Within HSE06, the (11-20) surface of AuRhS2 [R-3m] (ending in AuRhS2 over AuRhS2, from the bulk band edges) is found to have an ionization potential of 6.2 eV.
the rutile ZnF<sub>2</sub> (110) surface [P4<sub>2</sub>/mnm] (F termination above Zn<sub>2</sub>F<sub>2</sub>, from the bulk band edges) was studied in HSE06, where its ionization potential equals 10.4 eV.
The (001) surface of RbNaLi6Si2O8 [C2/m] (ending in Rb over 2 O, from the bulk band edges) was studied in r2SCAN, where its ionization potential equals 4.2 eV.
the VOF<sub>3</sub> (100) surface [P2<sub>1</sub>/c] (F termination above O, from the bulk band edges) was studied in r2SCAN+rVV10, where its ionization potential equals 10.2 eV.
the arsenopyrite-type RuSbS (001) surface (Sb termination above S, from the bulk band edges) was studied in r2SCAN, where its ionization potential equals 4.9 eV.
Within r2SCAN, the TiMg<sub>4</sub>N<sub>4</sub> (001) surface [P-1] (half a layer of Mg termination above N, from the bulk band edges) is found to have an ionization potential of 4.2 eV.
Within HSE06, the TaInZn<sub>2</sub>N<sub>4</sub> (120) surface [Pmn2<sub>1</sub>] (ZnN termination above In, N and ZnN, from the bulk band edges) is found to have an ionization potential of 6.0 eV.
the AlInSr<sub>2</sub>S<sub>5</sub> (100) surface [Cmc2<sub>1</sub>] (AlInSr2S5 termination above AlInSr2S5, from the bulk band edges) was studied in HSE06, where its ionization potential equals 5.9 eV.
the K2NiF4-type NiLa<sub>2</sub>O<sub>4</sub> (101) surface (O termination above La, from the bulk band edges) was studied in r2SCAN+U, where its ionization potential equals 3.6 eV.
the MoLaBa<sub>2</sub>O<sub>6</sub> (001) surface [C2/m] (half a layer of La termination above O, from the bulk band edges) was studied in r2SCAN+U (remark: The ionisation energy lies outside the usual range, so it may be wrong), where its ionization potential equals 1.6 eV.
Within HSE06, the (010) surface of NaAlF4 [Cmcm] (ending in Na over 2 F, from the bulk band edges) is found to have an ionization potential of 9.5 eV.
Within r2SCAN+rVV10, the ZnCdTeSe (20-1) surface [Cc] (ZnTe termination above CdSe, from the bulk band edges) is found to have an ionization potential of 5.6 eV.
the ScPdF<sub>6</sub> (010) surface [P-1] (F termination above 2 F, from the bulk band edges) was studied in HSE06, where its ionization potential equals 10.0 eV.
Within r2SCAN+rVV10, the In<sub>2</sub>BiS<sub>4</sub> (100) surface [P4/nnc] (2 S termination above BiIn<sub>2</sub>, from the bulk band edges) is found to have an ionization potential of 6.5 eV.
Within r2SCAN+U, the TiKCs<sub>2</sub>F<sub>6</sub> (001) surface [Immm] (F termination above 2 Cs, from the bulk band edges) is found to have an ionization potential of 2.6 eV.
The (10-10) surface of Cs3Bi2Br9 [P-3m1] (ending in half a plane of CsBr over 2 Br, from the bulk band edges) was studied in r2SCAN+rVV10, where its ionization potential equals 6.1 eV.